With DFT-PBEsol, we obtain for a neutral Se-on-P antisite in Sc4PSe2S [P2/m] (32-atom cell, from the pure elements) a formation energy of 0.18 eV.
Calculations on H_{i}^{0} in InGa2AlSb4 [I-42m] (32-atom cell, chemical potentials of the pure elements) with optB88-vdW (remark: doubtful: it includes the strain energy of another functional's geometry) yield a formation energy of 1.37 eV.